Computed values

According to r2SCAN+rVV10, a surface C atom (bonded to 3 Si, and to C of the adsorbate; 0.1 Å above the adsorbate-free surface's top heavy atom) beside intact adsorbed acetylacetone (enol) on bare (112̄0) face of 4H-SiC (θ = 0.93 nm⁻²) (remark: at best metastable, as a reacted form is lower) has a shortest bond length C-Si of 1.84 Å, a longest bond length C-Si of 2.00 Å and a bond length C-C (to the adsorbate) of 1.61 Å.